First-principles data

HISS gives substitutional H on an O site in a-In2O3 (150-atom supercells) (remark: a learned potential made the glass; not checked against measurements) a standard deviation over sites of the reaction energy per H of filling the vacancy from H2 gas (charge 0 when empty and +1 when filled, Fermi level at the conduction band minimum) of 0.53 eV and a standard deviation over sites of the reaction energy per H of filling the vacancy from H2 gas (charge +2 when empty and +1 when filled, Fermi level at the conduction band minimum) of 0.34 eV.
HSE06 predicts that the V_O+H complex in a-InWO with In:W = 14:1 (remark: a learned potential made the glass; not checked against measurements; only 6 of 12 sites gave a value) has a standard deviation over sites of the reaction energy per H of filling the vacancy from H2 gas (charge +2 when empty and +1 when filled, Fermi level at the conduction band minimum) of 0.22 eV.